Computed values

Crystal & Space group & System & Method & Remark & Result \\
\hline
Se2S & C2 & interstitial H & r²SCAN+rVV10 with HSE06 band edges & - & zero phonon line (hole capture at charge -1) 1.09 eV; relaxation energy (hole capture at charge -1) 0.38 eV; mean phonon energy (hole capture at charge -1) 21 meV; classical barrier to nonradiative capture (hole capture at charge -1) 0.33 eV; emission peak if radiative (hole capture at charge -1) 0.71 eV; emission width at 300 K (hole capture at charge -1) 0.34 eV \\
half-Heusler TaRuSb & - & nitrogen substitutional on antimony (N$_{\mathrm{Sb}}$) & r²SCAN with HSE06 band edges & further charges may be stable & zero phonon line (hole capture at charge -2) 0.85 eV; relaxation energy (hole capture at charge -2) 0.08 eV; emission peak if radiative (hole capture at charge -2) 0.77 eV; emission width at 300 K (hole capture at charge -2) 0.15 eV \\